DFT-r2SCAN gives an ordered substitutional alloy with As occupying 1/8 of the Si sites in Si (space group Fd3̄m, no. 227) (Si₇As (P4̄3m), uncharged cell, stretched in the [111] direction with all other strains free to relax) (remark: on a k-mesh that may miss the band edges) a theoretical band gap (from the highest filled to the lowest empty level, so zero if the guest adds carriers, at 0% tensile strain) of 0.00 eV, a theoretical band gap (from the highest filled to the lowest empty level, so zero if the guest adds carriers, at 1% tensile strain) of 0.00 eV, a theoretical band gap (from the highest filled to the lowest empty level, so zero if the guest adds carriers, at 2.5% tensile strain) of 0.00 eV, a theoretical band gap (from the highest filled to the lowest empty level, so zero if the guest adds carriers, at 5% tensile strain) of 0.00 eV, a theoretical band gap (from the highest filled to the lowest empty level, so zero if the guest adds carriers, at 7.5% tensile strain) of 0.00 eV and a theoretical band gap (from the highest filled to the lowest empty level, so zero if the guest adds carriers, at 10% tensile strain) of 0.00 eV.
transition-state theory on rev-vdW-DF2//r²SCAN+rVV10 gives the reaction Ru(EtCp)2 → C14H17Ru* + H* (by C-H scission, with the H going to the surface's O; Ru(EtCp)2 = bis(ethylcyclopentadienyl)ruthenium) on Ru(0001), with a quarter layer of O in hcp hollows (2×2) (1.01 nm² cell, gas at 10 Pa) (remark: this method missed its lab check on sticking probabilities; a higher saddle may lie on the way; crowded by its periodic images; the product can fall back, so it assumes a further step that takes 1 s; the saddle covers only part of the step; with estimated vibrations) a log10 of the net rate per site in s⁻¹, ignoring competing reactions (150 °C) of 0.3, a log10 of the net rate per site in s⁻¹, ignoring competing reactions (250 °C) of -2.3, a log10 of the net rate per site in s⁻¹, ignoring competing reactions (350 °C) of -4.2 and a log10 of the net rate per site in s⁻¹, ignoring competing reactions (450 °C) of -5.5.
r²SCAN-D4//ωB97X-D3(BJ) gives gaseous CoCl2(py)⁺ (quintet, cation of: dichloro(pyridine)cobalt) (remark: the triplet is spin-contaminated, so the true gap may differ much) an electronic energy of the triplet relative to the quintet of 1.09 eV.
DFT-r2SCAN gives a silver interstitial (Agᵢ) in zinc-blende GeSi (space group F4̄3m, no. 216) (ordered phase of the alloy, lowest-energy point on the hopping path) (remark: not checked against measurements) an isotropic principal value of the elastic dipole (positive if it expands the crystal) (charge +1, Fermi level at the valence band top) of 8.8 eV.
HSE06-D3(BJ)//r²SCAN+rVV10 predicts that the reaction [C4H9O3P]H* + Mo(NtBu)2(NMe2)2 → [C4H9O3P]Mo(NtBu)2(NMe2)* + HNMe2 (Mo(NtBu)2(NMe2)2 = bis(tert-butylimido)bis(dimethylamido)molybdenum) at a full inhibitor layer of butylphosphonic acid (bound by BuPO3H2 + OH* → PC4H10O3* + H2O; 5.4 per nm²) on OH-terminated amorphous Al₂O₃ (7.2 OH nm⁻²) (slab cell with a surface area of 1.11 nm²) (remark: not checked against measurements; a chelated product may be lower; one patch of a glass that a learned potential made; the reference layer relaxed to a lower form; the slab has a lower form) has a reaction energy (from the separated reactants to the adsorbed products) of 0.27 eV and a reaction energy (from the separated reactants to the separated products) of 0.41 eV.
ωB97M-V/C-PCM//B3LYP-D4 predicts that the aqueous cleavage of the Si-H bond of Si(SiH3)(CH3)(OH)-H (a cluster model of silicon with carbon) by HF (explicit solvation by 3 further H2O, 1 mol dm⁻³ etchant, by an associative mechanism) (remark: this method missed its lab check; the change with temperature is unreliable) has a log10 of the Eyring rate per bond in s⁻¹ (80 °C, 1 mol/L of etchant) of 0.0.
transition-state theory on optB88-vdW//r²SCAN+rVV10 predicts that the reaction O-H* + SiMe3(NMe2) → O-SiMe3* + HNMe2 (SiMe3(NMe2) = (dimethylamino)trimethylsilane) on amorphous WO3 with 4.1 OH per nm² (a model of tungsten's native oxide) (1.46 nm² cell, gas at 10 Pa) (remark: r2SCAN+rVV10 missed its lab check on sticking probabilities; a higher saddle may lie on the way; a lower path may exist; no saddle was found; one patch of a glass that a learned potential made; with estimated vibrations) has a log10 of the reaction probability per collision (250 °C) of 0.0.
ωB97M-V/C-PCM//B3LYP-D4 gives the aqueous cleavage of the Si-O bond of Si(OH)F2-OSiH3 (a cluster model of SiO2) by H3PO4 (3 further explicit waters, etchant at 1 mol/L, associative path) (remark: this method missed its lab check) a Gibbs energy barrier at 25 °C (largest rise from the reactants or any minimum reached first) of 54.3 kJ/mol and a log10 of the Eyring rate per bond in s⁻¹ (25 °C, 1 mol/L of etchant) of 3.3.
r²SCAN + Boltzmann transport predicts that BNi₂ (space group I4/mcm, no. 140) (remark: this method missed its lab check) has an electron mean free path at 295 K, as ρλ over the phonon-limited resistivity (along a) of 9.73 nm, an electron mean free path at 295 K, as ρλ over the phonon-limited resistivity (along c) of 9.67 nm, a current-weighted electron mean free path at 295 K (along a) of 11.1 nm and a current-weighted electron mean free path at 295 K (along c) of 11.2 nm.
DFT-HSE06 predicts that nickel on the silicon site (Ni_Si) in 4H-CSi (4H polytype, charge -2, spin 1, on the hexagonal site of Si, about C3v symmetry, nucleus: C with 4 Si at 1.87 to 1.90 Å, 4.77 Å from the atom with the most spin, mean of 6 alike) has a principal ¹³C hyperfine value (smallest in size) of 3.25 MHz, a principal ¹³C hyperfine value (middle in size) of 3.28 MHz, a principal ¹³C hyperfine value (largest in size) of 5.44 MHz and a core-polarization part of the isotropic ¹³C hyperfine coupling of -0.57 MHz.
ωB97X-D3(BJ) gives gaseous ScI2(OH)⁺ (doublet, rearranged, cation of: hydroxodiiodoscandium) a zero-point energy of 0.397 eV, a lowest harmonic wavenumber of 76 cm-1 and a highest harmonic wavenumber of 3901 cm-1.
rev-vdW-DF2 gives MoO(CH₂CHCH₂)* on Mo(321) a shortest bond from adsorbate Mo to surface Mo of 2.48 Å, a shortest bond from adsorbate C to surface Mo of 2.17 Å, a shortest bond from adsorbate H to surface Mo of 2.15 Å, a shortest bond from adsorbate O to surface Mo of 2.01 Å, a Mo-C bond length within the adsorbate of 2.26 Å and a longest C-C bond length within the adsorbate of 1.51 Å.
DFT-HSE06 gives L12 Rh₃Zr (space group Pm3̄m, no. 221) (remark: not checked against measurements) a ballistic conductance per area (across the (001) plane) of 0.881 ×10¹⁵ S/m², a ballistic conductance per area (across the (110) plane) of 0.928 ×10¹⁵ S/m², a ballistic conductance per area (across the (111) plane) of 0.968 ×10¹⁵ S/m² and a ballistic conductance per area (mean over all planes) of 0.935 ×10¹⁵ S/m².
HSE06 + Boltzmann transport with a constant relaxation time gives C15 LaOs₂ (space group Fd3̄m, no. 227) (relaxed using the r2SCAN functional) (remark: the same calculation in r2SCAN missed its lab check on Hall coefficients for a constant mean free path) an ordinary weak-field Hall coefficient at 295 K (negative if electron-like) of 1.89 ×10⁻¹⁰ m³/C.
HSE06 on r²SCAN geometries predicts that a Ga atom (bonded to 5 O; 3.95 Å from the defect) at interstitial H (charge -1; as H on metal; nearest metals Zn at 1.6 Å, Ga at 1.7 Å, Zn at 3.0 Å, Zn at 3.2 Å and Ga at 3.3 Å) in glassy InGaZnO₄ (remark: such values missed their lab check; a learned potential made the glass; usually not the lowest form at this charge) has a quadrupole coupling C_Q of ⁷¹Ga of 14.8 MHz.
r²SCAN with HSE06 band edges predicts that a carbon interstitial (Cᵢ) in baddeleyite-type HfO₂ (dopant-favourable growth limit, μ_C − μ_C(elemental) = 0 eV) (remark: a lower state may be missing; an unsure finite-size correction; not checked against measurements) has a formation energy with Fermi level at valence band top (charge +4) of -4.91 eV.